Simulation summary

PBEsol ΔSCF on r2SCAN+rVV10 geometries run on hydroxylated α-Al2O3(0001) surface with 15.3 bridging OH groups per nm², Al atom (in C6H14AlO2; bonded to 2 O, and to 3 O of the surface) of the adsorbed product of the step O-H* + Al(OiPr)3 → O-Al(OiPr)2* + iPrOH, areal coverage of 0.73 per square nanometer (remark: its lab check passed, but had no case like this; its calibration, in a metal, may not carry over; the product may have lower forms) finished: core-level Al 2p3/2 binding energy (from the vacuum level of the adsorbate-free surface, calibrated to one measured line) = 77.70 eV